First-principles data

* MgCuO₂ [#67], Cu-site Au (AuCu), 1 in every 8 substituted: r2SCAN density of states within about 0.4 eV of the Fermi energy 0.249 states/eV per atom
* layered perovskite Sr$_{2}$MoO$_{4}$ [I4/mmm, #139]: v2-sregTM density of states within about 0.4 eV of the Fermi energy 0.369 states/eV per atom
* hexagonal LaRh$_{6}$Ge$_{4}$ [P$\bar{6}$m2, #187], silicon substitutional on germanium (SiGe) (9-fold site), 12.5% Si substitution: optB88-vdW density of states within about 0.4 eV of the Fermi energy 0.410 states/eV per atom
* Ta$_{3}$AlC$_{2}$ MAX phase, mercury substitutional on aluminum (HgAl), 25% Hg substitution: LDA density of states within about 0.4 eV of the Fermi energy 0.310 states/eV per atom
* mitrofanovite Pt$_{3}$Te$_{4}$, molybdenum substitutional on platinum (MoPt) (next to 3 Pt and 3 Te), 1 out of 12: r2SCAN density of states within about 0.4 eV of the Fermi energy 0.338 states/eV per atom
* BaMg2Si2 [I4/mmm]: HISS density of states within about 0.4 eV of the Fermi energy 0.142 states/eV per atom
* monoclinic Ta$_{3}$WCu$_{4}$Al$_{4}$ [Cm, #8]: OFR2 density of states within about 0.4 eV of the Fermi energy 0.419 states/eV per atom
* rhombohedral Nb$_{3}$Ti$_{5}$C$_{8}$ [R3m, #160], scandium substitutional on titanium (ScTi) (site 4 of 5), 20% Sc substitution: LDA density of states within about 0.4 eV of the Fermi energy 0.271 states/eV per atom
* cubic BaSnS$_{3}$ [Pm$\bar{3}$m, #221]: HSE06 density of states within about 0.4 eV of the Fermi energy 0.331 states/eV per atom
* Pd5SnGe [P4/mmm], neutral Pd vacancy (12-fold site), 28-atom cell: r²SCAN+D3(BJ)-ATM density of states within about 0.4 eV of the Fermi energy 0.243 states/eV per atom
* tetragonal TiPtNiZn [I$\bar{4}$m2, #119]: optB88-vdW density of states within about 0.4 eV of the Fermi energy 0.665 states/eV per atom
* La2MnAu3Ge4 [P-4m2], neutral Ge vacancy (site 3 of 3), 30-atom cell: HSE06 density of states within about 0.4 eV of the Fermi energy 0.313 states/eV per atom, spin polarization P close to the Fermi level -2.08 %, total spin magnetic moment of the cell 13.51 μ_B, maximum local spin moment 4.430 μ_B